First-principles data

According to HSE06, the neutral point defect Cu_Al (site 2 of 3) in IrNiCu2Al4 (space group Cmm2) (32-atom supercell, referenced to the pure elements) (remark: doubtful: it includes the strain energy of another functional's geometry) has a formation energy of 0.08 eV.
According to r2SCAN, the neutral point defect V_S (site 1 of 3) in CaPb4S5 (space group Immm) (30-atom supercell, referenced to the pure elements) has a formation energy of 3.11 eV.
At the r2SCAN level, the neutral point defect Li_i in ordered Sn0.8Ge0.2Te (space group C2/m) (30-atom supercell, referenced to the pure elements) shows a formation energy of -0.31 eV.
According to HSE06, a neutral Ni-on-Sb antisite (4-fold site) in La2PdNi4Sb3 (space group P-4m2) (30-atom cell, from the pure elements) (remark: doubtful: it includes the strain energy of another functional's geometry) has a formation energy of 3.40 eV.
According to r2SCAN, the neutral point defect V_Ti (site 3 of 3) in Ti5Sn2 (space group C2/m) (supercell of 28 atoms, under tin-rich conditions) has a formation energy of 1.50 eV.
At the WC level, a neutral O vacancy (next to 1 Ti) in BaTiO3 (space group Pm) (30-atom cell, from the pure elements) (remark: doubtful: it includes the strain energy of another functional's geometry) shows a formation energy of 5.46 eV.
According to PBEsol, the neutral point defect Ga_B (site 1 of 5) in Ga2B5P6Sb (space group R3m) (42-atom supercell, referenced to the pure elements) has a formation energy of -0.15 eV.
At the PBEsol level, the neutral point defect C_i in MgLa2Au3Ga4 (space group P-4m2) (30-atom supercell, referenced to the pure elements) shows a formation energy of 1.84 eV.